Computed values

[r2SCAN+DMFT at 600 K with no U on the anions] ZnTi4N3 (P63/mmc, no. 194): DMFT optical spectral weight below 0.5 eV relative to band theory = 96 %, daylight transmittance of a 10 nm film of the metal from dynamical mean-field theory = 30 %, α_sol (flat surface, DMFT) = 40.1 %, optical absorption coefficient α at λ = 5000 nm (DMFT) = 28.3 per μm, R(5000 nm) from DMFT = 85 %, PM-phase bandgap Eg in the DMFT calculation of optical spectra = 0.0 eV
[r2SCAN+DMFT at 600 K with no U on the anions] HfTi5N6 (C2/m, no. 12): DMFT optical spectral weight below 0.5 eV relative to band theory = 91 %, daylight transmittance of a 10 nm film of the metal from dynamical mean-field theory = 71 %, α_sol (flat surface, DMFT) = 26.4 %, optical absorption coefficient α at λ = 5000 nm (DMFT) = 66.8 per μm, R(5000 nm) from DMFT = 96 %, PM-phase bandgap Eg in the DMFT calculation of optical spectra = 0.0 eV
[r2SCAN+DMFT at 600 K with no U on the anions] Ti4CuO2 (Cmcm): DMFT optical spectral weight below 0.5 eV relative to band theory = 97 %, daylight transmittance of a 10 nm film of the metal from dynamical mean-field theory = 24 %, α_sol (flat surface, DMFT) = 42 %, optical absorption coefficient α at λ = 5000 nm (DMFT) = 26.4 per μm, R(5000 nm) from DMFT = 84 %, PM-phase bandgap Eg in the DMFT calculation of optical spectra = 0.0 eV
[r2SCAN+DMFT at 600 K with no U on the anions] HfTa2N (P4/nmm, no. 129): DMFT optical spectral weight below 0.5 eV relative to band theory = 97 %, daylight transmittance at a film thickness of 10 nm from dynamical mean-field theory = 28.9 %, DMFT solar absorptance of a flat metal surface = 36 %, optical absorption coefficient α at λ = 633 nm (DMFT) = 71.1 per μm, R(633 nm) from DMFT = 62 %, PM-phase bandgap Eg in the DMFT calculation of optical spectra = 0.0 eV
[r2SCAN+DMFT at 600 K with no U on the anions] MgTi2O4 (R3m): DMFT optical spectral weight below 0.5 eV relative to band theory = 76 %, daylight transmittance of a 10 nm film of the metal from dynamical mean-field theory = 91 %, α_sol (flat surface, DMFT) = 72.3 %, optical absorption coefficient α at λ = 5000 nm (DMFT) = 21.8 per μm, R(5000 nm) from DMFT = 86 %, PM-phase bandgap Eg in the DMFT calculation of optical spectra = 0.0 eV